DFT results

Calculations on an S atom (bonded to H and C, and to Mo of the surface) of intact adsorbed PhSH on O(2×1)/Mo(110) with threefold-hollow adsorption at θ_O = 0.5 (surface concentration Γ = 0.89 nm⁻²) with r2SCAN+rVV10 yield a d(S–H) of 1.35 Å, a d(S–C) of 1.78 Å, a S(adsorbate)-Mo(surface) bond distance of 2.63 Å and a height relative to the topmost heavy atom of the surface before adsorption of 1.5 Å.

Calculations on an S atom (in SH; bonded to H, and to Si of the surface) of reacted H2S (split into SH (on Si) and H (on Si)) on p(2×2) asymmetric-dimer reconstruction of clean Si(100) (surface concentration Γ = 0.85 nm⁻²) with r2SCAN+rVV10 (remark: other products may be lower) yield a d(S–H) of 1.35 Å, a S(adsorbate)-Si(surface) bond distance of 2.16 Å and a height relative to the topmost heavy atom of the surface before adsorption of 1.8 Å.

Calculations on an S atom (bonded to 2 H, and to Ir of the surface) of intact adsorbed H2S on p(2×2)-O/Ir(111) (0.25 ML, fcc hollow) (surface concentration Γ = 0.98 nm⁻²) with r2SCAN+rVV10 yield a d(S–H) of 1.36 Å, a S(adsorbate)-Ir(surface) bond distance of 2.33 Å and a height relative to the topmost heavy atom of the surface before adsorption of 1.2 Å.

Calculations on an S atom (bonded to H and C, and to 2 Co of the surface) of intact adsorbed EtSH on bare Co(0001) (coverage 1.19 per nm²) with r2SCAN+rVV10 (remark: at best metastable, as a reacted form is lower) yield a d(S–H) of 1.36 Å, a d(S–C) of 1.84 Å, a min. S-Co bond length (to surface) of 2.19 Å, a length of the longest bond from sulfur to surface cobalt of 2.20 Å and a height relative to the topmost heavy atom of the surface before adsorption of 1.9 Å.

With r2SCAN+rVV10, we obtain for an S atom (bonded to H and C, and to Ga of the surface) of intact adsorbed EtSH on clean (110) surface of GaAs (surface concentration Γ = 0.74 nm⁻²) a d(S–H) of 1.37 Å, a d(S–C) of 1.83 Å, a S(adsorbate)-Ga(surface) bond distance of 2.50 Å and a height relative to the topmost heavy atom of the surface before adsorption of 1.6 Å.

Calculations on an S atom (bonded to H and C, and to Hf of the surface; donating an H bond to O) of intact adsorbed BuSH on hydroxyl-covered monoclinic HfO₂(1̄11) with OH densities of 2.3 nm⁻² (terminal) and 2.3 nm⁻² (bridging) (surface concentration Γ = 0.76 nm⁻²) with r2SCAN+rVV10 yield a d(S–H) of 1.37 Å, a d(S–C) of 1.82 Å, a S(adsorbate)-Hf(surface) bond distance of 2.85 Å, a H···O distance of the donated hydrogen bond of 1.87 Å and a height relative to the topmost heavy atom of the surface before adsorption of 1.0 Å.

Calculations on an S atom (in SH; bonded to H, and to Zr of the surface) of reacted H2S (split into SH (on Zr) and H (on O)) on ZrO₂(1̄11) (monoclinic, clean surface) (surface concentration Γ = 0.75 nm⁻²) with r2SCAN+rVV10 (remark: other products may be lower) yield a d(S–H) of 1.34 Å, a S(adsorbate)-Zr(surface) bond distance of 2.61 Å and a height relative to the topmost heavy atom of the surface before adsorption of 1.0 Å.

With r2SCAN+rVV10, we obtain for an S atom (bonded to H and C, and to Si of the surface) of intact adsorbed MeSH on dried amorphous SiO₂ surface with strained, exposed Si and a free OH density of 1.4 nm⁻² (surface concentration Γ = 0.69 nm⁻²) (remark: one small patch, and a learned potential made the glass; the surface is metastable, as it has a lower form) a d(S–H) of 1.34 Å, a d(S–C) of 1.81 Å, a S(adsorbate)-Si(surface) bond distance of 2.33 Å and a height relative to the topmost heavy atom of the surface before adsorption of 0.6 Å.

With r2SCAN+rVV10, we obtain for an S atom (bonded to H and C, and to Ti of the surface) of intact adsorbed EtSH on pristine C54 TiSi₂(001) (surface concentration Γ = 0.64 nm⁻²) (remark: the thin slab distorts; the surface is metastable, as it has a lower form) a d(S–H) of 1.35 Å, a d(S–C) of 1.84 Å, a S(adsorbate)-Ti(surface) bond distance of 2.56 Å and a height relative to the topmost heavy atom of the surface before adsorption of 2.6 Å.

With r2SCAN+rVV10, we obtain for an S atom (bonded to H and C) of gaseous butanethiol (BuSH) (isolated, in vacuum) a d(S–H) of 1.34 Å and a d(S–C) of 1.82 Å.